Simulation summary

formula	symmetry	case	method	remark	result
zinc-blende GaAs	F-43m	interstitial Au, charge +1, no free-carrier scattering	PBEsol (partly with r²SCAN force constants) + T-matrix and Boltzmann transport	the same calculation in r2SCAN missed its lab check on dopants that give free carriers; the defect's scattering is probably a little low; rough, as an atom is too loosely held to be harmonic	defect concentration at which κ_latt(300 K) is 10% below its defect-free value 2.7e+18 cm⁻³; defect concentration at which κ_latt(300 K) is 50% below its defect-free value 5.4e+19 cm⁻³
beta-silicon nitride	P63/m, no. 176	carbon interstitial, defects of charge -2, no scattering by free electrons or holes, mean over crystal directions	HSE06 (partly with r²SCAN force constants) + T-matrix and Boltzmann transport	the same calculation in r2SCAN missed its lab check on dopants that give free carriers; the defect's scattering is probably a little low; this method makes the pure crystal's conductivity far too high; a defect's relative effect may be much too large	defect concentration at which κ_latt(300 K) is 10% below its defect-free value 5.5e+18 cm⁻³; defect concentration at which κ_latt(300 K) is 50% below its defect-free value 6.6e+19 cm⁻³
carbon	Fd-3m, no. 227	substitutional barium, defect charge -2, carrier-phonon scattering not included	PBEsol (partly with r²SCAN force constants) + T-matrix and Boltzmann transport	the same calculation in r2SCAN missed its lab check on dopants that give free carriers; from a small supercell, whose images affect the defect strongly	defect concentration at which κ_latt(300 K) is 10% below its defect-free value 1.2e+18 cm⁻³; defect concentration at which κ_latt(300 K) is 50% below its defect-free value 1.4e+19 cm⁻³
2H-aluminum nitride	-	gold atom occupying an aluminum lattice site, charge state 0, 2 unpaired spins, isotropic average	r²SCAN + T-matrix and Boltzmann transport	this method missed its lab check; leaves out scattering by the defect's spin or reorientation; rough, as its electronic state depends on the k-points	defect concentration at which κ_latt(300 K) is 10% below its defect-free value 8.6e+17 cm⁻³; defect concentration at which κ_latt(300 K) is 50% below its defect-free value 2.7e+19 cm⁻³
beta-gallium oxide	C2/m, no. 12	carbon atom occupying an oxygen lattice site, threefold O site with two tetrahedral Ga neighbors, charge -1, 1 unpaired electron(s), no free-carrier scattering, direction-averaged	r²SCAN + T-matrix and Boltzmann transport	this method missed its lab check on dopants that give free carriers; the defect's scattering is probably a little low; leaves out scattering by the defect's spin or reorientation	defect concentration at which κ_latt(300 K) is 10% below its defect-free value 2e+20 cm⁻³
monoclinic HfO2	P21/c	Er on Hf's site, charge -1, no free-carrier scattering, averaged over directions	r²SCAN + T-matrix and Boltzmann transport	this method missed its lab check on dopants that give free carriers; the defect's scattering is probably a little low; the host's anharmonic force constants fit less well than usual	defect concentration at which κ_latt(300 K) is 10% below its defect-free value 3.7e+20 cm⁻³
4H-silicon carbide	P63mc, no. 186	molybdenum atom occupying a silicon lattice site, polytype 4H, Si k-site, defect charge +1, spin S = 1/2, no carrier-phonon scattering, orientational average	PBEsol (partly with r²SCAN force constants) + T-matrix and Boltzmann transport	the same calculation in r2SCAN missed its lab check on dopants that give free carriers; the defect's scattering is probably a little low; leaves out scattering by the defect's spin or reorientation; rough, as its electronic state depends on the k-points; the force constants are rough; sensitive to a small gap between the defect's levels	defect concentration at which κ_latt(300 K) is 10% below its defect-free value 1.2e+18 cm⁻³; defect concentration at which κ_latt(300 K) is 50% below its defect-free value 3.4e+19 cm⁻³
m-zirconia	-	zinc atom occupying a zirconium lattice site, defects of charge -2, no scattering by free electrons or holes, mean over crystal directions	HSE06 (partly with r²SCAN force constants) + T-matrix and Boltzmann transport	the same calculation in r2SCAN missed its lab check on dopants that give free carriers; the defect's scattering is probably a little low; the host's anharmonic force constants fit less well than usual	defect concentration at which κ_latt(300 K) is 10% below its defect-free value 4e+19 cm⁻³; defect concentration at which κ_latt(300 K) is 50% below its defect-free value 7.1e+20 cm⁻³
boron nitride	F-43m, no. 216	hydrogen atom occupying a nitrogen lattice site, charge q = 0, with off-site relaxation of H	HSE06 (partly with r²SCAN force constants) + T-matrix and Boltzmann transport	the same calculation in r2SCAN missed its lab check; from a small supercell, whose images affect the defect strongly; rough, as a distortion around the defect is nearly unstable	defect concentration at which κ_latt(300 K) is 10% below its defect-free value 2.3e+18 cm⁻³; defect concentration at which κ_latt(300 K) is 50% below its defect-free value 3.9e+19 cm⁻³